Simulation summary

InSb (F-43m) at a substitutional Zn doping level of 4.5×10²⁰ cm⁻³ (In-site dopant fraction x = 3.12%), periodic doping, neutral charge state, lattice vectors held at pristine r2SCAN+rVV10 values, SOC off by LAK on r2SCAN geometries (remark: the same calculation in HSE06 missed its lab check) => Moss–Burstein shift from rigid-band doping of the pure host to the same hole concentration 0.399 eV, rigid-band optical mass of the undoped host at the same hole density 0.380 mₑ, bare plasma energy for the same number of holes in the rigid bands of the undoped host 1.28 eV